| Crystal | System | Functional | Remark | Quadrupole coupling C_Q of ¹⁷O [MHz] |
|---|---|---|---|---|
| InGaZnO4 (amorphous, low density, 4.75 g/cm³) | O atom (bonded to 1 In, 1 Ga and 1 Zn; 3.38 Å from the defect) at interstitial H (charge +1; as a hydroxyl; nearest metals In at 2.6 Å, In at 2.6 Å, Zn at 3.7 Å, Zn at 3.7 Å and Zn at 3.8 Å) | HSE06 on r2SCAN geometries | such values missed their lab check; a learned potential made the glass; the sign means little, as η is near 1 | 4.66 |